Computed values

Crystal & Symmetry & Case & Theory & Average surface energy [J/m2] & Tensile surface stress averaged over both faces and all in-plane directions [N/m] \\
\hline
TmFe₄B(101̄1) slab & P6/mmm & top layer Fe, then Fe and 2 Fe and, on the other side, top layer Tm, then Fe & DFT (r2SCAN) & 2.34 & 0.8 \\
CoRu7 & P-6m2 & (10-10) surface, ending in 2 Ru over 2 Ru and CoRu and, on the other side, ending in 2 Ru over CoRu & DFT (r2SCAN) & 2.93 & 2.7 \\
LuNiSn$_{4}$ & #65 & (001) slab, Ni$_{2}$Sn$_{5}$ termination above Lu$_{2}$Sn$_{3}$ and, on the other side, Lu$_{2}$Sn$_{3}$ termination above Ni$_{2}$Sn$_{5}$ & DFT (r2SCAN) & 0.84 & 1.6 \\
TmNi₄Au(111) slab & F4̄3m & top layer Au, then Ni and, on the other side, top layer 3 Ni, then Tm & DFT (r2SCAN) & 1.90 & 1.0 \\
Zr$_{9}$Mo$_{4}$O$_{3}$ & #194 & (11-20) slab, Zr termination above 2 Zr and, on the other side, Mo termination above Zr$_{3}$Mo$_{2}$O & DFT (r2SCAN) & 2.01 & 2.1 \\
Y2PdCuAl4 & Amm2 & (001) surface, ending in Y over 2 Al and Pd and, on the other side, ending in Y over 2 Al and Cu & DFT (r2SCAN) & 1.34 & 0.8 \\
Y$_{2}$FeGa$_{8}$ & #123 & (001) slab, 2 Ga termination above Fe and, on the other side, YGa termination above 2 Ga and YGa & DFT (r2SCAN) & 1.10 & 1.6 \\
La$_{3}$Pt$_{3}$Bi$_{4}$ & #220 & (100) slab, Pt (out of LaPt) termination above 2 Bi and, on the other side, La (out of LaPt) termination above 2 Bi & r2SCAN+rVV10 & 1.08 & 0.3 \\
Ti$_{15}$TaO$_{32}$ & #115 & (001) slab, 4 O termination above Ti$_{3}$Ta and, on the other side, 4 O termination above 4 Ti, 4 O, 4 O, 4 Ti, 4 O, 4 O and 4 Ti & r2SCAN+U & 1.26 & 2.8 \\
Nd$_{4}$MgIr & #216 & (111) slab, a half-occupied layer of Nd termination above 3 Nd and Mg$_{3}$Ir and, on the other side, a half-occupied layer of Nd termination above Nd & DFT (r2SCAN) & 1.04 & 0.6 \\
C14 Laves phase MgZn$_{2}$ & - & (0001) slab, a half-occupied layer of Mg termination above Zn and, on the other side, a half-occupied layer of Mg termination above 3 Zn & DFT (r2SCAN) & 1.06 & 1.5 \\
Y$_{2}$PdSi$_{3}$ & #69 & (100) slab, 2 Y termination above PdSi$_{3}$ and, on the other side, PdSi$_{3}$ termination above 2 Y & DFT (r2SCAN) & 1.83 & 0.5 \\
Ni$_{3}$VTe$_{2}$Se$_{2}$ & #35 & (001) slab, Ni termination above 2 Te and, on the other side, 2 Se termination above 2 Ni & DFT (r2SCAN) & 0.59 & -0.2 \\
Hf$_{2}$CuAu & #99 & (100) slab, HfCu termination above HfAu and, on the other side, HfAu termination above HfCu & DFT (r2SCAN) & 2.13 & 1.8 \\
ZnCoPdO$_{4}$ & #74 & (110) slab, CoPdO$_{4}$ termination above Zn and, on the other side, Zn termination above CoPdO$_{4}$ & DFT (r2SCAN) & 1.12 & 1.9 \\
La$_{12}$YSn$_{3}$ & #123 & (001) slab, LaSn termination above 2 La, LaSn, 2 La and LaSn and, on the other side, 2 La termination above LaY & DFT (r2SCAN) & 0.73 & 1.3 \\